Calculated properties

Within r2SCAN, Fr₂Se₃ (space group Cmc2₁, orthorhombic) is found to have a r2SCAN gap without the coupling of 1.03 eV. CsK₄Br₅ (space group Immm, orthorhombic) was studied in r2SCAN, where its r2SCAN gap without the coupling equals 5.02 eV. Within r2SCAN, K4ZrO4 (space group P-1) is found to have a r2SCAN gap without the coupling of 3.49 eV. Within r2SCAN, AgSbCl₄ (space group C2/c, monoclinic) is found to have a r2SCAN gap without the coupling of 2.77 eV. Within r2SCAN, Sr₁₄Sn₃As₁₂ (space group R3, rhombohedral) is found to have a r2SCAN gap without the coupling of 1.23 eV. Within r2SCAN, SrTa₂N₄ (space group Cmcm, orthorhombic) is found to have a r2SCAN gap without the coupling of 0.62 eV. NaBa3NbS6 (space group R-3c) was studied in r2SCAN, where its r2SCAN gap without the coupling equals 1.30 eV. Within r2SCAN, KLi₆BiO₆ (space group R3̄m, rhombohedral) is found to have a r2SCAN gap without the coupling of 2.32 eV. Within r2SCAN, Ag₆Mo₁₀O₃₃ (space group P1̄, triclinic) is found to have a r2SCAN gap without the coupling of 2.03 eV. Within r2SCAN, CsRb₂SbCl₆ (space group R3, rhombohedral) is found to have a r2SCAN gap without the coupling of 3.97 eV. C₁₂H₁₂Br₂CdN₂ (space group C2/c, monoclinic) was studied in r2SCAN, where its r2SCAN gap without the coupling equals 2.81 eV. Within r2SCAN, RbKSn₂Br₆ (space group R3, rhombohedral) is found to have a r2SCAN gap without the coupling of 2.44 eV. Within r2SCAN, BaLa₂Te₄ (space group Cmcm, orthorhombic) is found to have a r2SCAN gap without the coupling of 1.10 eV. Ca3Si2P4 (space group P21/c) was studied in r2SCAN, where its r2SCAN gap without the coupling equals 1.14 eV. Within r2SCAN, RbNa(SH)2 (space group I4/m) is found to have a r2SCAN gap without the coupling of 3.93 eV. Within r2SCAN, Cu₂ZrTeSeS (space group C2/m, monoclinic) is found to have a r2SCAN gap without the coupling of 0.33 eV. Within r2SCAN, Cs₂SrH₄ (space group I4/mmm, tetragonal) is found to have a r2SCAN gap without the coupling of 3.26 eV. RbTlS₄ (space group P1, triclinic) was studied in r2SCAN, where its r2SCAN gap without the coupling equals 1.87 eV. Cs3In2Br9 (space group P63/mmc) was studied in r2SCAN, where its r2SCAN gap without the coupling equals 2.74 eV. CsK3Ag2Sb2 (space group Pm) was studied in r2SCAN, where its r2SCAN gap without the coupling equals 1.33 eV. HgSnCl₄ (space group C2/c, monoclinic) was studied in r2SCAN, where its r2SCAN gap without the coupling equals 2.70 eV. C₄H₁₄MoN₂S₄ (space group P1̄, triclinic) was studied in r2SCAN, where its r2SCAN gap without the coupling equals 2.24 eV. Rb₂BaPb₂S₄ (space group C2/m, monoclinic) was studied in r2SCAN, where its r2SCAN gap without the coupling equals 1.56 eV. Within r2SCAN, NaTlCeS₃ (space group P2₁/m, monoclinic) is found to have a r2SCAN gap without the coupling of 0.74 eV.